Calculated properties

crystal & system & theory & remark & result \\
\hline
an adlayer of RhCp on Rh(211) & 1.78 nm² cell & RPBE//rev-vdW-DF2 & not checked against measurements & average formation energy per adsorbate at a coverage of 0.6 nm⁻², relative to bulk Rh and gas-phase CH4 and H2 5.56 eV; average formation energy per adsorbate at a coverage of 1.1 nm⁻², relative to bulk Rh and gas-phase CH4 and H2 5.55 eV; average formation energy per adsorbate at a coverage of 1.7 nm⁻², relative to bulk Rh and gas-phase CH4 and H2 5.89 eV; average formation energy per adsorbate at a coverage of 2.2 nm⁻², relative to bulk Rh and gas-phase CH4 and H2 5.86 eV; average formation energy per adsorbate at a coverage of 2.8 nm⁻², relative to bulk Rh and gas-phase CH4 and H2 5.99 eV; average formation energy per adsorbate at a coverage of 3.4 nm⁻², relative to bulk Rh and gas-phase CH4 and H2 6.19 eV \\
atomic Cl adlayer on the Ni/Si-terminated NiSi(010) surface (b < a < c) & A = 1.16 nm² & optB88-vdW//rev-vdW-DF2 & not checked against measurements; the surface itself rearranges; at best metastable in rev-vdW-DF2 & mean formation energy per adsorbate at 12.1 per nm², against Cl2(g) -1.39 eV \\
an adlayer of SiH on Si-terminated C49-TiSi2(021) (axes a < c < b) & 1.36 nm² cell & RPBE//rev-vdW-DF2 & not checked against measurements & mean formation energy per adsorbate at 0.7 per nm², against SiH4(g) and H2(g) -0.37 eV; mean formation energy per adsorbate at 2.2 per nm², against SiH4(g) and H2(g) -0.35 eV; mean formation energy per adsorbate at 3.7 per nm², against SiH4(g) and H2(g) -0.24 eV; mean formation energy per adsorbate at 5.9 per nm², against SiH4(g) and H2(g) -0.16 eV; mean formation energy per adsorbate at 7.4 per nm², against SiH4(g) and H2(g) -0.15 eV; mean formation energy per adsorbate at 9.6 per nm², against SiH4(g) and H2(g) -0.07 eV \\
an adlayer of CH3CH(CH2)CH3 on Al-terminated θ-CuAl2(001) & 1.46 nm² cell & rev-vdW-DF2 & not checked against measurements & mean formation energy per adsorbate at 0.7 per nm², against CH4(g) and H2(g) 1.96 eV; mean formation energy per adsorbate at 1.4 per nm², against CH4(g) and H2(g) 1.93 eV; mean formation energy per adsorbate at 2.7 per nm², against CH4(g) and H2(g) 1.88 eV \\
atomic C adlayer on Mo(111) & A = 1.2 nm² & rev-vdW-DF2 & lies above a mixture of thinner and denser layers in rev-vdW-DF2 & mean formation energy per adsorbate at 3.3 per nm², against CH4(g) and H2(g) 1.13 eV \\
β-Mo2N(001) slab with a layer of C adatoms on its Mo/N-terminated surface & A = 1.08 nm² & RPBE//rev-vdW-DF2 & not checked against measurements; the surface itself rearranges & mean formation energy per adsorbate at 6.5 per nm², against CH4(g) and H2(g) 1.40 eV; mean formation energy per adsorbate at 7.4 per nm², against CH4(g) and H2(g) 1.49 eV \\
Al-terminated Al3Ti(110) with an adlayer of C atoms & A = 1.4 nm² & optB88-vdW//rev-vdW-DF2 & not checked against measurements; the surface itself rearranges; may be far too high, as forms that rebuild the surface were set aside & mean formation energy per adsorbate at 11.4 per nm², against CH4(g) and H2(g) 1.60 eV \\
N(CH3)2 adlayer on the Al/Rh-terminated RhAl(110) surface & A = 1.01 nm² & RPBE//rev-vdW-DF2 & not checked against measurements; the surface itself rearranges; a forced packing, past saturation & Ē_f per adsorbate (θ = 6.9 nm⁻², zero of energy: CH4(g), NH3(g), H2(g)) 4.16 eV \\